DFT results

Within optB88-vdW//rev-vdW-DF2, the elementary step (CH3)2NNH2* → N(CH3)2* + NH2* over Mo(110) in the presence of 1.7 preadsorbed C6H6 species per nm² (periodic surface cell of 1.75 square nanometres) (remark: the same calculation in rev-vdW-DF2 missed its lab check on clean surfaces' barriers; the clean surface's cell may differ in width) is found to have a transition-state destabilization relative to the clean surface, both energies referenced to the gas (positive = less stable) of 0.28 eV.
Within r2SCAN+rVV10//rev-vdW-DF2, the reaction Rh(C2H4)2(acac)* → Rh(CH3C(O)CHC(CH2)O)(C2H4)2* + H* on Rh(211) precovered with 7.9 NH per nm² (1.78 nm² cell, acac: acetylacetonate) (remark: the same calculation in rev-vdW-DF2 missed its lab check on clean surfaces' barriers; the slab's lower magnetic state isn't used; it binds differently on the clean surface) is found to have a transition-state destabilization relative to the clean surface, both energies referenced to the gas (positive = less stable) of 2.89 eV.
Within r2SCAN+rVV10//rev-vdW-DF2, the elementary step BH3* → BH2* + H* on the Ru(0001) surface precovered by 3.1 Me-amd nm⁻² (1.59 nm² cell, Me-amd: N,N'-dimethylacetamidinate) (remark: the same calculation in rev-vdW-DF2 missed its lab check on clean surfaces' barriers; the clean surface's cell may differ in width) is found to have a transition-state destabilization relative to the clean surface, both energies referenced to the gas (positive = less stable) of 0.34 eV.
Within rev-vdW-DF2, the splitting of Al(CH3)3* into Al(CH3)2* and CH3* on the aluminum-terminated (100) face of RuAl already carrying 14.9 adsorbed fluorine atoms per square nanometer (periodic surface cell of 1.07 square nanometres) (remark: this method missed its lab check on clean surfaces' barriers; the surface itself rearranges; it binds differently on the clean surface) is found to have a transition-state destabilization relative to the clean surface, both energies referenced to the gas (positive = less stable) of 0.28 eV.
Within r2SCAN+rVV10//rev-vdW-DF2, the reaction SiCl* + H* → HCl* + Si* on Ni-terminated δ-Ni2Si(100) (axes b < a < c) precovered with 15.3 Si per nm² (periodic surface cell of 1.05 square nanometres) (remark: the same calculation in rev-vdW-DF2 missed its lab check on clean surfaces' barriers; the barrier may be too high, as the path starts above the reactants' lowest state; it binds differently on the clean surface) is found to have a transition-state destabilization relative to the clean surface, both energies referenced to the gas (positive = less stable) of 1.28 eV.
the elementary step NH3* → NH2* + H* on the Ir(111) surface precovered by 2.5 Me-amd nm⁻² (1.61 nm² cell, Me-amd: N,N'-dimethylacetamidinate) was studied in RPBE//rev-vdW-DF2 (remark: the clean surface's cell may differ in width), where its transition-state destabilization relative to the clean surface, both energies referenced to the gas (positive = less stable) equals 0.26 eV.
Within optB88-vdW//rev-vdW-DF2, the reaction W(CH3)6* → W(CH2)(CH3)5* + H* on Si-terminated tetragonal WSi2(112) precovered with 7.2 H per nm² (1.24 nm² cell) (remark: the same calculation in rev-vdW-DF2 missed its lab check on clean surfaces' barriers; only an estimate, as no saddle converged; the clean surface's value is doubtful) is found to have a transition-state destabilization relative to the clean surface, both energies referenced to the gas (positive = less stable) of 0.01 eV.